When an I atom (in HfI3; bonded to Hf) of the adsorbed product of the step O-H* + HfI4 → O-HfI3* + HI on hydroxylated m-HfO2(-111) with terminal and bridging OH coverages of 2.3 and 2.3 nm⁻² (coverage 0.76 per nm²) is calculated with PBEsol ΔSCF on r2SCAN+rVV10 geometries (remark: not checked against measurements; the product may have lower forms), the I 3d5/2 core-level shift (CLS) from the line of I bound to Hf in gas-phase HfI4 is -2.22 eV.